First-principles data

Formula & Symmetry & System & Functional & Result \\
\hline
CsCl-type NiAl & - & -3% (110) biaxial strain, out-of-plane dimension fixed & MS2 & density of electronic states g(E) within roughly 0.2 eV on either side of the Fermi level 0.388 states/eV per atom; Fermi velocity averaged over the Fermi surface 7.295 10⁵ m/s; strain-induced change in total energy 28.34 meV per atom; average in-plane stress (tensile positive) -15.37 GPa \\
YRu$_{3}$Si$_{2}$ & #191 & at the lattice parameters of YRu$_{3}$Al$_{2}$ & DFT (PBE) & density of electronic states g(E) within roughly 0.2 eV on either side of the Fermi level 0.983 states/eV per atom; largest single-site spin moment (m$_{max}$) 0.000 μ_B \\